Simulation summary

crystal & symmetry & system & method & remark & result \\
\hline
Al6As5Sb & C222 & at 1 GPa & PBEsol & - & calculated smallest direct gap 1.078 eV \\
TiSi₃C₄ & Amm2 & - & PBEsol & doubtful & electron effective mass m* 0.54 m₀ \\
K₅ClI₄ & Immm & - & PET-MAD-S 1.6 (machine-learned potential) & - & formation energy from the elements -1.9 eV atom⁻¹ \\
TiMoC & R-3m & on the lattice of TiNbC & r2SCAN & - & (ρλ)_c 20.64 10⁻¹⁶ Ω m² \\
MnFeInGa & Pmmm & -1% biaxial strain in the (010) plane & HSE06 & - & calculated E_gap 0.0 eV \\
Y₂C₃N₆ & C2/m & - & LDA & - & formation energy from the elements -1.0 eV atom⁻¹ \\
Cs3RbPb4Br12 & Pm & - & PBEsol & - & longitudinal wave velocity of the polycrystalline aggregate 2.186 km s⁻¹; polycrystalline transverse sound velocity 1.175 km s⁻¹; θ_D from elastic constants 118.1 K \\
PdCl₄ (palladium tetrachloride) & I4₁md & - & HSE06 & doubtful & calculated E_gap 1.0 eV \\
Au₂Ga₂TeSe₃ & C2 & - & r2SCAN & - & volume per atom 26 A^3/atom \\
Sc₃Zn₂Ge & P-3m1 & - & AM05 & - & D(E) averaged from about 0.2 eV below to about 0.2 eV above E_F 0.589 states/eV per atom \\
Ti3NbGa2N2 & P3m1 & - & PBEsol & - & lowest zone-center optical phonon frequency (negative if imaginary) 93.97 1/cm \\
Lu₂RhNi₃ & R-3m & - & r2SCAN & - & lowest zone-center optical phonon frequency (negative if imaginary) 97.36 1/cm \\